First-principles data

* ZnO:F (P6_3mc, N_F = 5.9×10²⁰ cm⁻³, substitutional on 1.39% of the O sublattice), periodic neutral impurities, r2SCAN lattice of the undoped host, spin-orbit coupling neglected: LAK on r2SCAN geometries (remark: the same calculation in HSE06 missed its lab check) calculated change in the gap between the host-like VBM and CBM on doping -0.026 eV